SrB₂PtO₆ (R3̄), at a pressure of 4 GPa / GGA-PBEsol / calculated band gap: 2.3 eV
HfZnN₂ (P3m1), +3% [0001] uniaxial strain / evGW0@r2SCAN / calculated band gap: 3.2 eV
CuSi₂P₃ (Imm2), at a pressure of 12 GPa / PBE0 / calculated band gap: 0.8 eV
MoV₂Si (P4₂/mmc) / PBEsol+DMFT / calculated band gap: 0.0 eV
Zn₃S₂Te (I4̄m2), (001) in-plane biaxial strain of +1.2% / r2SCANh / calculated band gap: 2.2 eV
VRuHfSi₂ (I4̄m2) / HSE06 hybrid DFT / calculated band gap: 0.0 eV
gamma-cesium lead triiodide (Pnma), (001) in-plane biaxial strain of +0.5% / HSE06 hybrid DFT / calculated band gap: 3.2 eV
Be₄Se₃O (P4̄3m), with the lattice vectors of Be₄S₃O / r2SCAN+rVV10 / calculated band gap: 1.9 eV
Hg₂Zn₃Te₅ (R3m) / N12 (remark: doubtful: the gap is so narrow that the bands may be crossed or inverted) / calculated band gap: 0.1 eV
LiMgPdSn (F-43m) / HSE06 hybrid DFT / calculated band gap: 0.0 eV
TlHI₂ (C2/c) / HSE06 hybrid DFT / calculated band gap: 3.9 eV
PtTaSe₃Te (Cm), (100) in-plane biaxial strain of -1.2% / r2SCAN+D3(BJ) / calculated band gap: 0.0 eV